Task: estimate the r2SCAN+rVV10 result for the reaction PhCOOH → C7H5O2* + H* (by O-H scission; PhCOOH = benzoic acid) on clean copper (111) surface (0.88 nm² of surface per supercell).
Answer: O–H separation at the saddle point for the bond that breaks 1.41 angstrom, lower bound on the imaginary frequency along the reaction coordinate at the transition state 1211 cm⁻¹ and ZPE correction to E_TS (reference: separated reactants) -0.24 eV

Q: What does r2SCAN+rVV10 give for the reaction EtOH → OEt* + H* (by O-H scission; EtOH = ethanol) on bare C54 TiSi2(001) surface (1.57 nm² of surface per supercell) (remark: the slab has a lower form)?
A: The O–H separation at the saddle point for the bond that breaks is 1.30 angstrom, the lower bound on the imaginary frequency along the reaction coordinate at the transition state is 1364 cm⁻¹ and the ZPE correction to E_TS (reference: separated reactants) is -0.15 eV.

Task: estimate the r2SCAN+rVV10 result for the reaction PhCOOH → C7H5O2* + H* (by O-H scission; PhCOOH = benzoic acid) on clean ruthenium (0001) surface (1.01 nm² of surface per supercell).
Answer: O–H separation at the saddle point for the bond that breaks 1.31 angstrom, lower bound on the imaginary frequency along the reaction coordinate at the transition state 1391 cm⁻¹ and ZPE correction to E_TS (reference: separated reactants) -0.30 eV

Task: estimate the r2SCAN+rVV10 result for the reaction Si(OH)(OtBu)3 → C12H27O4Si* + H* (by O-H scission; Si(OH)(OtBu)3 = tris(tert-butoxy)(hydroxy)silane) on clean molybdenum (110) surface (1.12 nm² of surface per supercell) (remark: crowded by its periodic images).
Answer: O–H separation at the saddle point for the bond that breaks 1.16 angstrom and lower bound on the imaginary frequency along the reaction coordinate at the transition state 1053 cm⁻¹

Q: What does r2SCAN+rVV10 give for the etch step (*O)2(*S)SiF + H(g) → (*O)(*S)SiF• + *OH (H• breaking the Si-O back bond, from the O side; S in place of one of the site's O neighbours) on OH-covered SiO2 (101) surface (α-cristobalite model) with 4.9 (Si-O)3Si-OH groups per nm² (periodic surface cell, 1.63 nm² in area)?
A: The O-H separation at the saddle point (bond formed in the reaction) is 1.20 angstrom, the silicon-oxygen distance in the transition-state geometry, for the bond that breaks is 1.77 angstrom and the ω_imag at the TS, lower bound on its absolute value is 1263 cm⁻¹.

Task: estimate the r2SCAN+rVV10 result for the reaction iPrOH → OiPr* + H* (by O-H scission; iPrOH = isopropanol) on clean tungsten (110) surface (1.13 nm² of surface per supercell).
Answer: O–H separation at the saddle point for the bond that breaks 1.18 angstrom, lower bound on the imaginary frequency along the reaction coordinate at the transition state 1211 cm⁻¹ and ZPE correction to E_TS (reference: separated reactants) -0.16 eV

Q: What does r2SCAN+rVV10 give for the etch step *OH + *OH → *O + H2O(g) (H2O forming from OH and a neighbouring OH; once the site has reacted with 2 HF) on bare monoclinic HfO2(001) (1.06 nm² cell) (remark: the surface is metastable, as it has a lower form)?
A: The O-H separation at the saddle point (bond formed in the reaction) is 1.11 angstrom, the oxygen-hydrogen distance in the transition-state geometry, for the bond that breaks is 1.32 angstrom, the r‡(O-Hf), shorter of two cleaved bonds is 2.18 angstrom, the O-Hf distance at the transition state, a bond that the reaction breaks, longer of two is 3.07 angstrom and the ω_imag at the TS, lower bound on its absolute value is 160 cm⁻¹.

Task: estimate the r2SCAN+rVV10 result for the etch step *OH + *OH → *O + H2O(g) (H2O forming from OH and a neighbouring OH; once the site has reacted with 2 HBr) on adsorbate-free MgO(100) (simulation box with 1.41 nm² in-plane area) (remark: the saddle covers only a later part of the step).
Answer: O-H distance at the transition state (a bond that the reaction forms) 1.28 Å, oxygen–hydrogen separation in the transition state for the bond that breaks 1.12 angstrom, O-Mg distance at the transition state (a bond that the reaction breaks, shortest of 5) 2.04 Å and O-Mg distance at the transition state (a bond that the reaction breaks, longest of 5) 4.09 Å

Q: What does r2SCAN+rVV10 give for the reaction Hacac → acac* + H* (by O-H scission; Hacac = acetylacetone (enol)) on clean platinum (111) surface (1.07 nm² of surface per supercell) (remark: its electronic state is in doubt)?
A: The O–H separation at the saddle point for the bond that breaks is 1.35 angstrom, the lower bound on the imaginary frequency along the reaction coordinate at the transition state is 459 cm⁻¹ and the ZPE correction to E_TS (reference: separated reactants) is -0.18 eV.